amorphous Ge13As7Se51.2Te28.8 | r2SCAN+D3 (remark: a learned potential made the glass) | formation energy per atom -0.028 eV per atom
a-Al2O3-SiO2-Sc2O3 (molar ratio 45.6:40:14.4) | DFT-r2SCAN (remark: a learned potential made the glass) | formation energy per atom -3.165 eV per atom